DFT results

GaLaPtY [Amm2] | r²SCAN | reflectance at 450 nm: 37 % | reflectance at 550 nm: 50 % | reflectance at 633 nm: 55 % | reflectance at 650 nm: 55 %
NiTiZn2 [F-43m] | r²SCAN | CIELAB lightness L*: 74 | color coordinate a*: 4 | b* value: -6 | chroma C*: 7
AsCs3GeSe5 [P21/c] | r2SCAN+rVV10 | avg. Bader vol. (Cs): 39.0 Å3 | avg. Bader vol. (Ge): 15.8 Å3 | avg. Bader vol. (As): 22.9 Å3 | avg. Bader vol. (Se): 39.0 Å3
B4Mo3Nb3 [Amm2] | r²SCAN | volume per atom: 12.0 A^3/atom
Ag2Si2Yb [I4/mmm] | r²SCAN | zz component of the Ag electric-field-gradient tensor in its principal axis system: -2.51 ×10²¹ V/m² | ηQ(Ag): 0.00 | zz component of the Si electric-field-gradient tensor in its principal axis system: -0.07 ×10²¹ V/m² | ηQ(Si): 0.00
PdTi2Zn8 [C2/m] | r²SCAN | average net Bader charge per Ti atom: 1.03 e | average net Bader charge per Pd atom: -0.65 e | average net Bader charge per Zn atom: -0.18 e
Sc2ZrTiO [P4/mmm] | r²SCAN | highest spin moment in any atom-centred sphere: 1.07 μB
CaFeGa4 [Pmma] | r²SCAN | magnetic moment: 0.00 Bohr magnetons per atom
Fe2RaSe4 [I4/m] | r2SCAN+rVV10 | per-atom electron population of the occupied Fe(3d) states: 6.4 | occupied Fe 3d band center relative to the valence band maximum: -3.51 eV | per-atom electron population of the occupied Se(4p) states: 4.8 | occupied Se 4p band center relative to the valence band maximum: -2.52 eV
MoS3SeW [P3m1] | r2SCAN+rVV10 | per-atom electron population of the occupied S(3p) states: 4.3 | occupied S 3p band center relative to the valence band maximum: -4.13 eV
Br6CrMg2 [C2/m] | HSE | calculated VBM–CBM gap: 2.49 eV
β-lithium sodium sulfate [P31c] | r²SCAN | density-of-states mass of conduction electrons: 0.57 mₑ | conduction band effective density of states Nc at 300 K: 1.1e+19 per cm³ | gap to the next-higher conduction band: 1.36 eV | mh*: 34 mₑ | hole density-of-states effective mass: 22 mₑ | VB effective density of states at 300 K: 2.7e+21 per cm³